Computed values

Within PBEsol on rescaled r2SCAN geometries, the phosphorus interstitial in titanium nitride (TiN) in Fm-3m, cubic (P takes a site of N and pushes that atom out, under 1 bar each of PH3 and H2, if no compound forms) (remark: not checked against measurements; the small cell strains the interstitial, raising its energy) is found to have a base-10 logarithm of the solid solubility of phosphorus at 100 °C in atoms per matrix atom of -109.8, a base-10 logarithm of the solid solubility of phosphorus at 400 °C in atoms per matrix atom of -60.4 and a base-10 logarithm of the solid solubility of phosphorus at 800 °C in atoms per matrix atom of -37.3.
P trapped at a vacancy in W in Pm-3n, cubic (the lowest of the inequivalent W sites, vacancies in equilibrium, under 1 bar each of PH3 and H2, if no compound forms) was studied in PBEsol on rescaled r2SCAN geometries (remark: not checked against measurements), where its base-10 logarithm of the solid solubility of phosphorus at 100 °C in atoms per matrix atom equals -5.8 and its base-10 logarithm of the solid solubility of phosphorus at 400 °C in atoms per matrix atom equals -2.4.